DFT results

Crystal & Space group & Theory & Bandwidth of hyperbolic dispersion [eV] & Average imaginary part of the interband relative permittivity (800–2500 nm) \\
\hline
BaAg2Au2 & I4/mmm, tetragonal & DFT-r2SCAN & 0.00 & 34 \\
Y4Pd3Al & Pmm2, orthorhombic & DFT-r2SCAN & 0.00 & 41 \\
Pd9Sn2Te & P4/mmm, tetragonal & DFT-r2SCAN & 0.00 & 40 \\
Mg2Pt3Al5 & Cmc2_1, orthorhombic & DFT-r2SCAN & 0.00 & 56 \\
NiPd6Pt & P4/mmm & DFT-r2SCAN & 0.00 & 52 \\
Fe8Sn & I4/mmm, tetragonal & DFT-r2SCAN & 0.00 & 37 \\
Ba4Mg3Zn & P4/mmm, tetragonal & DFT-r2SCAN & 0.00 & 22 \\
LaNiGe2 & Cmmm, orthorhombic & DFT-r2SCAN & 0.00 & 29 \\
CaLa2Au & Cmcm & DFT-r2SCAN & 0.00 & 41 \\
Sr2Pd3Ag & P6_3/mmc, hexagonal & DFT-r2SCAN & 0.00 & 29 \\
CaMg5Sn6 & Immm, orthorhombic & DFT-r2SCAN & 0.00 & 27 \\
Ir5CuZn6 & Cmmm & DFT-r2SCAN & 0.00 & 32 \\
Li2Pt3Sb2 & R3m, rhombohedral & DFT-r2SCAN & 0.00 & 37 \\
Nb3V3Ir2 & Pmm2 & DFT-r2SCAN & 0.00 & 64 \\
Y2Rh5Zn2Ga & P4/mbm, tetragonal & DFT-r2SCAN & 0.00 & 32 \\
MnFePd4Ga2 & P4/mmm & DFT-r2SCAN & 0.00 & 21 \\